Computed values

monoclinic DySCl (space group P2_1/c) by HSE06 (remark: 4f levels left out) -> theoretical lowest direct bandgap 3.77 eV